Calculated properties

PET-OMAD-S (machine-learned potential) run on HgSnS (space group P3m1) finished: bulk modulus = 33 GPa
SevenNet-l3i5 (machine-learned potential) run on tetragonal U2SbN2 (space group #139) finished: bulk modulus = 94 GPa
EAM (force field) run on Ag5Pd3 (space group C2/m) finished: bulk modulus = 123 GPa
PBEsol run on cubic BaSrSnTiO6 (space group #216) finished: bulk modulus = 168 GPa
PET-MAD-S 1.6 (machine-learned potential) run on monoclinic In2Cu2Sn (space group #15) finished: bulk modulus = 72 GPa
PBEsol run on SiO2 (space group C2/m) finished: bulk modulus = 238 GPa [measured: SiO2 (amorphous): bulk modulus 36.9 GPa]
PET-OMat-S (machine-learned potential) run on orthorhombic La2Ru5Si4 (space group #69) finished: bulk modulus = 144 GPa
PET-OMat-S (machine-learned potential) run on monoclinic In5Ga2AsSb6 (space group #8) finished: bulk modulus = 39 GPa